With r²SCAN, we obtain for a (0001)-oriented surface of Sc4SiB4S (space group P-6m2) a surface energy of 1.6 J/m2.
Calculations on a (331)-oriented surface of BN (space group F-43m) with r²SCAN (remark: may be polar) yield a surface energy of 4.0 J/m2.